Computed values

* NiO2, sheet, two layers, turned 180°, O over O: HSE06+D3 calculated smallest direct gap 3.020 eV, interlayer binding energy Eb of the two sheets 0.194 J m-2
* Ta3Sb (space group Pm-3n): hybrid DFT (HSE06) N(E) within ~0.4 eV of EF 0.360 states/eV per atom